DFT results

Compound	Symmetry	Theory	Result
Y2MgAl2	Cmmm, No. 65	r2SCAN meta-GGA	plasma frequency ωp 3.77 eV; rms Fermi velocity ⟨v_F²⟩^(1/2) 4.28 ×10⁵ m/s; ρλ 16.0 ×10⁻¹⁶ Ω m²; minimum plasma frequency 3.40 eV; maximum Drude plasma frequency 4.25 eV; ρλ product along the best axis 13.6 ×10⁻¹⁶ Ω m²
Cs2CaInSb2	Ibam, No. 72	r2SCAN+rVV10	formation energy -0.72 eV/atom
Br2F5	P-1, No. 2	r2SCAN+rVV10	calculated band gap 1.51 eV
Ba2Mg6In	C2/m, No. 12	r2SCAN meta-GGA	Ba 5d partial density of states at the Fermi level per eV per Ba atom 0.85; In 5s partial density of states at the Fermi level per eV per In atom 0.042; In 5p partial density of states at the Fermi level per eV per In atom 0.61
C4H4N4Cl2	P21/c, No. 14	r2SCAN+rVV10	11 component of the elastic stiffness tensor in Voigt notation 20.9 GPa; 12 component of the elastic stiffness tensor in Voigt notation 11.6 GPa; 13 component of the elastic stiffness tensor in Voigt notation 4.5 GPa; 22 component of the elastic stiffness tensor in Voigt notation 23.2 GPa; 23 component of the elastic stiffness tensor in Voigt notation 8.2 GPa; 33 component of the elastic stiffness tensor in Voigt notation 60.6 GPa
AuI7	P-1, No. 2	r2SCAN+rVV10	effective mass of electrons 1.20 m_0
Ba5Ag4Zn	P4/mmm, No. 123	r2SCAN meta-GGA	average QTAIM charge of Ba 1.12 e; average QTAIM charge of Ag -1.13 e; average QTAIM charge of Zn -1.08 e
YNiZnGe2	I-4m2, No. 119	r2SCAN meta-GGA	daylight transmission at 10 nm thickness 30 %; spectral width of the indefinite-permittivity range 0.07 eV; average interband ε₂ between 800 and 2500 nm 29